First-principles data

Crystal, System, Method, Remark, "Lower bound on log10 of the ratio of uptake rates, Ru(0001) to HfO2, at 350 °C", "Upper bound of log_10(r_Ru(0001)/r_HfO2), r = uptake rate, at 350 °C"
pristine Ru(0001) compared to a-HfO2 with a surface OH density of 6.7 per nm², "initial uptake of trichloro(cyclopentadienyl)hafnium after the inhibitor bis(dimethylamino)dimethylsilane (100 Pa; a layer with a one-molecule gap in each cell wherever it stays), p_precursor = 10 Pa", transition-state theory on rev-vdW-DF2//r²SCAN+rVV10 (no better than guessing on published processes), "this method missed its lab check on sticking probabilities; first steps on ideal surfaces, not a film's selectivity; one patch of a glass that a learned potential made; the limits are for a further step that takes 1 s or no time; this approach missed its lab check on selectivity; uptake on HfO2 may be too high; uptake on Ru(0001) may be too high", 0.2, 2.6